First-principles data

r²SCAN+rVV10 with HSE06 band edges gives H in an interstitial position (H_i) in AgMg2InSe4 (space group No. 121) (in the growth limit that most favours this defect) an energy of formation for net charge +1 with the electron chemical potential at the VBM of 0.34 eV, an energy of formation for net charge 0 with the electron chemical potential at the VBM of 2.31 eV and an energy of formation for net charge -1 with the electron chemical potential at the VBM of 3.54 eV. r²SCAN on a learned potential's paths gives O vacancy hopping in alumotantite (AlTaO4) (ion charge: -2, path: the easiest that leads in all three directions) a migration energy for three-dimensional diffusion of 1.99 eV. r2SCAN gives the CrNiP(100) surface (space group No. 62) (outermost layer Cr, subsurface Ni) an E_surf of 1.70 J m-2. r²SCAN+rVV10 with HSE06 band edges predicts that a F-on-Te substitution (F_Te) in ZrGeTe4 (space group No. 36) (4a site (0, 0.22, 0.42), most favorable growth conditions for the defect) (remark: further charges may be stable) has a formation energy with the Fermi level at midgap of 1.41 eV. r²SCAN+U predicts that the (001) surface of CrVO4-type VPO4 (space group Cmcm) (ending in half a plane of V over O) has a magnetic moment within the atomic spheres of the uppermost V atoms of 1.48 μB. r²SCAN+rVV10 predicts that the neutral Pa vacancy (V_Pa) in Pb3Pa2Se8 (space group No. 12) (Pa-rich conditions) has an E_f (unrelaxed) of 9.65 eV and a change in net magnetic moment of 1 μB. r2SCAN predicts that the SrNiIn4(100) surface (space group No. 63) (outermost layer SrNiIn4, subsurface SrNiIn4) has a change in distance of the outermost Sr atoms from the slab midplane on relaxation of 0.13 Å and a change in distance of the outermost Ni atoms from the slab midplane on relaxation of -0.20 Å. HSE06 predicts that an Y–Zr defect pair (Y_La–Zr_La) in A-type La2O3 has a metastable transition level ε(+/0) measured from the VBM of 4.80 eV, a metastable transition level ε(+/0) measured down from the CBM of 0.50 eV, a metastable transition level ε(0/-) measured from the VBM of 4.72 eV and a metastable transition level ε(0/-) measured down from the CBM of 0.59 eV.